Simulation summary

We ran GGA-PBEsol on a two-dimensional crystal of ReMoS4 (+1% uniaxial strain along a shortest lattice vector) and found that its work function is 4.48 eV.
We ran GGA-PBE on TiZrSiGe in No. 47 (+1% uniaxial strain along [001]) and found that its theoretical energy gap is 0.00 eV.
We ran MACE-MPA-0+D3(BJ) (machine-learned potential) on GaInSeTe in No. 187 (at 4 GPa) and found that its average volume per atom is 26.5 Å3/atom.
When PbHfBa2O6 in No. 123 (on the lattice of Ba2TiPbO6) is calculated with HSEsol, the theoretical smallest direct gap is 2.362 eV.